According to HSE06, the In<sub>Ga</sub>–Zn<sub>Ga</sub> complex in wurtzite GaN (P6<sub>3</sub>mc) (charge 0, spin 1/2, about Cs symmetry, nucleus: Ga with 4 N at 1.91 to 1.95 Å, 3.8 Å from the atom with the most spin, mean of 2 alike) has a ⁶⁹Ga quadrupole coupling constant of -7.51 MHz, an asymmetry of the EFG tensor of 0.23, a spin-up minus spin-down electron count in the atom's Voronoi cell of -0.002 electrons, a PAW-sphere s spin population of the atom of -0.002 electrons, a l = 1 component of the spin population in the atom's PAW sphere of -0.003 electrons and a d-orbital spin population in the atom's PAW sphere of 0.003 electrons.